Computed values

compound  symmetry  system  theory  remark  result
wurtzite AlN  P63mc  N on Al's site, net spin 1 μB at charge -3 and 0 μB at charge -4, in a metastable form at charge -3  HISS  an unsure charge correction; such values missed their lab check  Franck-Condon photoionization energy for electron release from charge -4 2.77 eV; vertical emission energy for radiative capture of a hole by the defect in charge state -4 3.85 eV
amorphous In-Ga-Zn oxide (In:Ga:Zn = 1:3:6)  -  O atom (bonded to 1 Ga and 2 Zn; 3.01 Å from the defect) at an O vacancy holding one H (charge +1; as H on metal; the missing O was bonded to 2 Ga and 1 Zn; nearest metals Ga at 1.8 Å, Zn at 2.3 Å, Ga at 2.3 Å, Zn at 3.1 Å and Ga at 3.1 Å)  r2SCAN  not checked against measurements; a learned potential made the glass; without the cell's charged background, about 0.2 eV higher per unit of positive charge; with the core hole its sign may differ  initial-state O 1s core-level shift (CLS) from the mean O binding energy in the defect-free film -0.23 eV; defect-induced initial-state shift in the O 1s binding energy of the same atom -0.11 eV
Si(001)-(2×1):H surface (termination intact outside the sites involved)  -  band of the symmetric Ge-H stretch of GeH3 bonded to Si (one mode per cell) at the reacting site after the step Ge2H6(g) → GeH3* + GeH3* (at neighbouring atoms of two dimers in one row (bare Si and bare Ge)), 2.4 nm² cell  rev-vdW-DF2  the product may have lower forms  harmonic wavenumber 2039 cm⁻¹
a-Si3N4 slab carrying 4.3 F and 4.3 NH per nm² of surface  -  etch step (*N)3SiF + HF(g) → (*N)2SiF2 + *NH (HF breaking the Si-N back bond), at the Si that starts bonded to F at 1.58, N at 1.73, N at 1.77 and N at 1.80 Å, whose 1.80 Å bond breaks, 1.16 nm² cell  RPBE//r2SCAN+rVV10  r2SCAN+rVV10 missed its lab check on barriers; its edge-sharing tetrahedra may be unusually reactive; one patch of a glass that a learned potential made; one site of one small amorphous model; the surface is metastable, as it has a lower form  E(TS) − E(adsorbed reactants) 1.23 eV; transition-state energy relative to the separated reactants 0.99 eV; reverse barrier 2.55 eV
isolated GaN(10-10) slab of 3 cation planes built from the P6_3mc wurtzite phase  -  bare  r2SCAN+rVV10  not checked against measurements  polar displacement at the film center normalized to the bulk value (along the bulk polar direction) 108 %; size of the in-plane polar shift between the cation and anion sublattices in the middle of the film 0.692 Å; absolute value of the out-of-plane polar displacement u_OOP (cations relative to anions, slab centre) 0.000 Å
amorphous indium-zinc oxide (2:1 In:Zn)  -  In atom (bonded to 6 O at 2.13 to 2.25 Å), defect-free, quenched sample 2  r2SCAN  such values missed their lab check, which had only other elements; a learned potential made the glass  C_Q(¹¹⁵In) 158 MHz; EFG tensor asymmetry 0.07
the reaction AlClI* → AlI* + Cl* on Al/Ir-terminated IrAl(110)  -  -  rev-vdW-DF2  this method missed its lab check  barrier height from the adsorbed reactant to the transition state 0.77 eV
amorphous Al2O3  -  one Ne atom, at one cell's lowest site, centred 2.49 Å from the nearest atom of the undisturbed glass, closest contact Ne to Al 2.62 Å  rev-vdW-DF2 on r2SCAN+rVV10 geometries  not checked against measurements; a learned potential made the glass  E_sol (vs. free gas, < 0 if bound) 0.26 eV
amorphous phase of In-Ga-Zn-O with 5:1:6 cation stoichiometry  -  Ga atom (bonded to 4 O; 3.67 Å from the defect) at an O vacancy (charge 0; the missing O was bonded to 2 In and 2 Zn; nearest metals In at 1.6 Å, Zn at 1.8 Å, Zn at 2.1 Å, In at 2.3 Å and Ga at 3.7 Å)  r2SCAN  such values missed their lab check; a learned potential made the glass  gallium-71 quadrupolar coupling C_Q 32.4 MHz; EFG tensor asymmetry 0.02
antipolar Pbca-Hf0.5Zr0.5O2 with 6.25% of the host cations replaced by cerium  -  clamped to the polar phase's (111) plane at +2% biaxial strain, in its own lowest orientation, one quasi-random Hf15Zr15Ce2O64 cell  r2SCAN+rVV10  -  average Bader charge of Ce 2.42 e; average Bader charge of Hf 2.73 e; average Bader charge of Zr 2.69 e; average Bader charge of O -1.35 e
low-cristobalite SiO2 (101) facet terminated by single silanols at 4.9/nm²  -  N atom (in C4H15HfN2O3Si; bonded to 2 C, Si and Hf) of the adsorbed product of the step Hf-O-H* + SiH(NMe2)3 → Hf-O-SiH(NMe2)2* + HNMe2 (earlier: HfCl4 binds at O-H and loses Cl as HCl, then H2O replaces the grafted group's Cl with OH, releasing HCl (three times)), coverage 0.61 per nm²  r2SCAN on r2SCAN+rVV10 geometries  the product may have lower forms  ground-state QTAIM charge of N -1.52 e; Q_Bader of N (final state, incl. core-hole charge) -1.33 e; Bader electrons gained by the adsorbate upon core-hole creation (overestimates the charge transfer) 0.12
periodic (110) heterostructure of alternating B1-phase MgO and BeO layers  -  1 and 1 cation planes in turn, stress-free, space group P21  r2SCAN+rVV10  not checked against measurements; the rock-salt cell is probably only metastable  VBM O fraction 0.94; oxygen character of the conduction-band-edge states 0.50; beryllium character of the conduction-band-edge states 0.34; magnesium character of the conduction-band-edge states 0.16